First-principles data

- amorphous SiO2 with 4.1 OH per nm², reaction O-H* + Mo(PhEt)2 → O-Mo(PhEt)(PhEt·H)* (Mo(PhEt)2 = bis(ethylbenzene)molybdenum) at a full inhibitor layer of (dimethylamino)trimethylsilane (bound by SiMe3(NMe2) + H* → SiC3H9* + C2H7N; 2.8 per nm²), 1.45 nm² cell, gas at 10 Pa: transition-state theory on rev-vdW-DF2//r²SCAN+rVV10 (remark: not checked against measurements; a spectator ligand has slipped on or left its metal; an unconfirmed saddle; one patch of a glass that a learned potential made; the product can fall back, so it assumes a further step that takes 1 s; the slab has a lower form; with estimated vibrations) log10 of the net rate per site in s⁻¹, ignoring competing reactions (150 °C) -48.9, log10 of the net rate per site in s⁻¹, ignoring competing reactions (250 °C) -42.6, log10 of the net rate per site in s⁻¹, ignoring competing reactions (350 °C) -38.3
- a-Si₃N₄ surface bearing 4.3 NH₂ groups and 4.3 NH groups per nm², reaction N-H* + MoCl5 → N-MoCl4* + HCl at a full inhibitor layer of pinacolborane (bound by HBpin + H* → BC6H12O2* + H2; 1.7 per nm²), less one molecule per cell,, 1.16 nm² supercell, gas pressure 10 Pa: transition-state theory on HSE06-D3(BJ)//r²SCAN+rVV10 (remark: not checked against measurements; its edge-sharing tetrahedra may be unusually reactive; one patch of a glass that a learned potential made; the slab has a lower form; with estimated vibrations) log10 of the net rate per site in s⁻¹, ignoring competing reactions (250 °C) 4.1, log10 of the net rate per site in s⁻¹, ignoring competing reactions (400 °C) 4.1, log10 of the net rate per site in s⁻¹, ignoring competing reactions (550 °C) 4.0